DFT results

r2SCAN+rVV10 run on bare α-Al2O3(0001), surface Al atom (bonded to 3 O, and to F of the adsorbate; 0.5 Å above the adsorbate-free surface's top heavy atom) beside the adsorbed product of the step WF5* → WF4* + F* (earlier: WF6 dissociates at its bond to F), coverage 0.73 per nm² (remark: the product may have lower forms) finished: minimum Al–O bond length = 1.77 angstrom, maximum Al–O bond length = 1.78 angstrom, d(Al–F_ads) = 1.66 angstrom